DFT results

Q: What does LDA give for Pd₂LaSb₂ (P4/nmm, No. 129)?
A: The density of states within about 0.4 eV of the Fermi level is 0.391 states/eV per atom.

Task: estimate the GGA-PBE result for the (010) surface of NbIrGe (Pnma) (5.9 Å film).
Answer: surface energy 2.3 J/m²

Q: What does LDA give for a (110)-oriented Ru₂WTi surface (P4/mmm, No. 123) (film thickness 6.3 Å)?
A: The computed band gap is 0.0 eV.

Q: What does GGA-PBEsol give for GeSiAs2O (Cc)?
A: The mean electron mass is 0.34 electron masses.

Q: What does PET-OMAD-S (machine-learned potential) give for Mo2WO9 (P-3m1) (remark: doubtful: the cell and its end members may not have kept one structure)?
A: The energy of mixing from WO3 and MoO3 in the Pm-3m structure is 1.155 meV/atom.

Task: estimate the PBEsol+D3(BJ) result for Ga₂NP (P3m1, No. 156).
Answer: density of states within about 0.4 eV of the Fermi level 0.073 states/eV per atom

Q: What does GGA-PBE give for Ni₇Pt₅Mn₄ (Cmm2, No. 35) (remark: doubtful: it includes the strain energy of another functional's geometry)?
A: The energy of formation is -0.2 eV per atom.

Q: What does GGA-PBE give for the (10-10) surface of Cu2InAlO4 (P-3m1) (13.5 Å film)?
A: The ionization potential is 4.9 eV.

Task: estimate the SCAN result for the (11-20) surface of Ga3AlP3As (R3m) (9.7 Å film).
Answer: ionization potential 5.5 eV

Q: What does GGA-PBEsol give for substitutional N on the O site (next to 2 Ti) in Ti₂ZrBa₃O₉ (Cmm2, No. 35) (1/18 substitution)?
A: The lattice constant a is 5.706 Å, the lattice constant b is 17.09 Å, the lattice constant c is 4.188 Å, the mean distance from the doped site to its 2 nearest neighbours is 2.030 Å and the change in volume per atom is 0.840 %.

Q: What does r2SCANh give for a neutral Se-on-W antisite (site 1 of 3) in MoW₃S₄Se₄ (Pm, No. 6) (supercell of 24 atoms)?
A: The computed gap between filled and empty levels is 0.490 eV.

Task: estimate the LDA result for a neutral vacancy on the Zn sublattice (site 2 of 2) in Al₃GaZn₂O₈ (Cm, No. 8) (28-atom cell, chemical potentials of the pure elements).
Answer: defect formation energy 6.2 eV

Q: What does GGA-PBEsol give for substitutional S on the N site (site 1 of 4) in Pb₃Si₃N₈ (C2, No. 5) (doped with 6.25% sulfur) (remark: doubtful)?
A: The density of states within about 0.4 eV of the Fermi level is 0.122 states/eV per atom.

Task: estimate the r²SCAN result for a neutral vacancy on the N sublattice in AlBN₂ (P-4m2, No. 115) (biaxially strained by -1.2% in the (001) plane, supercell of 64 atoms, pure-element chemical potentials) (remark: doubtful: it includes the strain energy of another functional's geometry).
Answer: defect formation energy 4.5 eV

Task: estimate the GGA-PBE result for substitutional Zn on the Si site (next to 6 Si, 2 Ta, 1 Ti and 3 W) in TaW₂TiSi₄ (Pmm2, No. 25) (doped with 6.25% zinc).
Answer: density of states within about 0.4 eV of the Fermi level 0.485 states/eV per atom

Q: What does GGA-PBE give for substitutional Zn on the Sc site (site 2 of 2) in GeSc₂Te₄ (I-4m2, No. 119) (1/10 substitution) (remark: doubtful: the cells may differ in a second way, such as a distortion that only some of them made, so their differences needn't come from the stated change)?
A: The computed widest gap near the Fermi level is 0.371 eV.